Calculated properties

| crystal | symmetry | system | theory | remark | result |
|---|---|---|---|---|---|
| monoclinic Cu2 Hg1 S3 Si1 Te1 | Cm | (010) slab | the study of adsorption in HSE06+D4 (starting from r2SCAN's structures) | at this coverage | adsorption energy of hydrogen from HSE06 with the D4 dispersion correction 0.27 eV |
| tetragonal Ag1 Al1 Cd2 O4 | I-42m | - | r²SCAN | - | calculated density 6.14 g/cm3; decomposition energy (negative if stable) 92 meV/atom; cohesive energy 4.11 eV atom⁻¹ |
| monoclinic ordered CsLiPSe3 | P2_1/c | - | r²SCAN | - | E_f -0.95 eV atom⁻¹ |
| Ni3CdN | Pm-3m | (310) surface, no spin | LDA | - | electron work function 4.96 eV |
| rhombohedral Bi1 Te3 Tm1 | R3m | - | r2SCAN+D4 | - | average volume per atom 34.2 Å3/atom |
| BaCd11 | I41/amd | (301) surface | r²SCAN | - | surface energy per unit area 0.75 J/m2 |
| TaNi5 | C2/m | (001) surface, no spin | r2SCAN+rVV10 | - | surface energy per unit area 3.16 J/m2 |
| cubic ordered Mg0.75Cd0.25S | P-43m | - | r2SCAN+rVV10 | - | shear modulus G 19 GPa; E-modulus 52 GPa |
| hexagonal Ba2 Ga3 Ge1 | P-6m2 | (11-24) slab | r2SCAN+rVV10 | - | surface energy per unit area 0.84 J/m2 |
| hexagonal Au1 La1 Sb1 | P6_3/mmc | (10-14) slab | r²SCAN | on (10−14), C next to La, H to Au and La | ΔE‡_diss(CH4*, r²SCAN) 1.21 eV; CH4 dissociation barrier starting from the gas-phase molecule at the r2SCAN level 0.929 eV; r2SCAN final-state (FS) energy of CH4 split into neighbouring adsorbates 0.55 eV; energy of the CH4 dissociation transition state with the r2SCAN functional 0.93 eV |
| Ta2NbC2 | R-3m | (01-15) surface | PBEsol | - | electron work function 4.15 eV |
| monoclinic Ba2 La1 O6 Ru1 | C2/m | - | r²SCAN | - | calculated density 6.47 g/cm3; decomposition energy (negative if stable) -30 meV/atom; cohesive energy 5.79 eV atom⁻¹ |
| cubic Bi12 Pd4 Sr1 | Im-3 | - | r2SCAN+rVV10 | - | net magnetization 0.00 μB/atom |
| Zr3Rh7Si4 | C2/m | - | r²SCAN | - | average volume per atom 15.1 Å3/atom |
| Na5TlF8 | I-4 | (100) surface | band alignment in G0W0 (on r2SCAN's bands) | from the mean of two faces 0.6 eV apart | IP (G0W0, most stable surface) 10.00 eV; EA (G0W0) 2.64 eV |
| orthorhombic Al1 Hf3 N1 | Cmcm | - | r²SCAN | - | average volume per atom 16.6 Å3/atom |